rutile titanium(IV) oxide (P42/mnm, tetragonal), gallium replacing titanium, total magnetization (μB): 2 for q = +1, 1 for q = 0 by HSE06 hybrid DFT (remark: depends on the cell's size) -> mass-weighted atomic displacement between the relaxed +1 and 0 charge states 3.36 amu^½ Å, largest atom displacement on changing charge state, +1/0 0.24 Å
α-Al2O3 (R-3c), N on O's site, net spin 1 μB at charge +4 and 0 μB at charge +3 by DD-r2SCAN (remark: it has rearranged away from the named sites; the same atoms are lower as another defect; an unsure charge correction) -> mass-weighted atomic displacement between the relaxed +4 and +3 charge states 1.95 amu^½ Å, largest atom displacement on changing charge state, +4/+3 0.24 Å
V_O near the SiO2/polar-face 4H-SiC interface (model 3), 2.7 Å deep in amorphous SiO2 measured from interface 1, SiO2 on the (0001) Si face of 4H-SiC, site bonded to 2 Si atoms by HSE06 hybrid DFT (remark: one site in one model; this method missed its lab check; includes rebonding) -> ΔQ between the relaxed geometries of charge states +2 and 0 10.6 amu^½ Å
CuAu-I ordered InGaAs2 (P-4m2, tetragonal), gold replacing gallium, total magnetization (μB): 0 for q = 0, 1 for q = -1 by HISS (remark: the spin is unsure) -> mass-weighted atomic displacement between the relaxed 0 and -1 charge states 2.09 amu^½ Å, largest atom displacement on changing charge state, 0/-1 0.07 Å
beta-Ga2O3 (C2/m), Ir on Ga's site, on the Ga site with 6 O neighbours at a mean 2.00 Å, net spin 2 μB at charge +2 and 1 μB at charge +1 by HISS -> mass-weighted atomic displacement between the relaxed +2 and +1 charge states 1.44 amu^½ Å, largest atom displacement on changing charge state, +2/+1 0.10 Å
zinc on the aluminum site near the interface of a-Al2O3 on a-InGa3Zn2O8, d = 1.3 Å from interface 2 into a-Al2O3, local coordination 4 × O by HSE06 hybrid DFT (remark: one site in one model; the glass itself may hold the carrier; involves a charge at which the stack's own anions bond to each other; a charge may be bound only by the small cell; this method missed its lab check; includes rebonding) -> ΔQ between the relaxed geometries of charge states +1 and 0 10.2 amu^½ Å
A-lanthanum sesquioxide, chromium replacing lanthanum, overall spin moment 4 μB when the defect charge is -1, 5 μB when it is -2, metastable arrangement when it is -1 by DD-r2SCAN (remark: one charge is never the lowest (negative U); the spin is unsure) -> mass-weighted atomic displacement between the relaxed -1 and -2 charge states 3.77 amu^½ Å, largest atom displacement on changing charge state, -1/-2 0.37 Å
interstitial H near the interface of pseudomorphic Ge on Si(001), 6.8 Å into the Si from interface 1, bonded to 2 Si at charge +1, bonded to 1 Si at charge -1 by HSE06 hybrid DFT (remark: one site in one model; one charge is only metastable; this method missed its lab check; includes rebonding) -> ΔQ between the relaxed geometries of charge states 0 and -1 5.2 amu^½ Å
In vacancy near the interface of pseudomorphic In0.5Ga0.5As on InP(001), depth 6.7 Å in InP from interface 1, 4 P nearest neighbours by HSE06 hybrid DFT (remark: one site in one model; one charge is only metastable; the defect moves or rebonds away from this site; this method missed its lab check; includes rebonding) -> ΔQ between the relaxed geometries of charge states +1 and -3 18.0 amu^½ Å
C (Fd-3m), vacancy of C next to interstitial H, net spin 0 μB at charge +1 and 1 μB at charge 0 by DD-r2SCAN (remark: may be a broken-symmetry spin state) -> mass-weighted atomic displacement between the relaxed +1 and 0 charge states 0.32 amu^½ Å, largest atom displacement on changing charge state, +1/0 0.05 Å
alpha-quartz silicon(IV) oxide, carbon replacing silicon adjacent to fluorine replacing oxygen, overall spin moment 1 μB when the defect charge is 0, 0 μB when it is -1, metastable arrangement when it is -1 by HISS (remark: it has rearranged away from the named sites) -> mass-weighted atomic displacement between the relaxed 0 and -1 charge states 2.38 amu^½ Å, largest atom displacement on changing charge state, 0/-1 0.27 Å
Si (elemental silicon), cadmium substitutional, total magnetization (μB): 3 for q = +1, 2 for q = 0 by r2SCAN meta-GGA (remark: the spin is unsure; one charge would lose its carrier to a band) -> mass-weighted atomic displacement between the relaxed +1 and 0 charge states 0.58 amu^½ Å, largest atom displacement on changing charge state, +1/0 0.04 Å
alpha-quartz germanium(IV) oxide, magnesium replacing germanium, total magnetization (μB): 1 for q = +1, 0 for q = 0 by DD-r2SCAN (remark: it has rearranged away from the named sites; the same atoms are lower as another defect) -> mass-weighted atomic displacement between the relaxed +1 and 0 charge states 2.87 amu^½ Å, largest atom displacement on changing charge state, +1/0 0.29 Å
Ge (germanium), phosphorus substitutional adjacent to a lattice vacancy, total magnetization (μB): 1 for q = 0, 0 for q = -1 by DD-r2SCAN (remark: the spin is unsure; depends on the cell's size) -> mass-weighted atomic displacement between the relaxed 0 and -1 charge states 2.49 amu^½ Å, largest atom displacement on changing charge state, 0/-1 0.21 Å
carbon on the hafnium site near the interface of a-HfO2 on a-InGaZn4O7, d = 1.2 Å from interface 1 into a-HfO2, local coordination 5 × O by HSE06 hybrid DFT (remark: one site in one model; a metastable level; includes a wider rearrangement of the stack; involves a charge at which the stack's own anions bond to each other; this method missed its lab check; includes rebonding) -> ΔQ between the relaxed geometries of charge states +2 and +1 13.2 amu^½ Å
monoclinic zirconium(IV) oxide (P21/c, monoclinic), nitrogen at an interstitial site, total magnetization (μB): 1 for q = +2, 0 for q = +1 by HISS -> mass-weighted atomic displacement between the relaxed +2 and +1 charge states 3.04 amu^½ Å, largest atom displacement on changing charge state, +2/+1 0.44 Å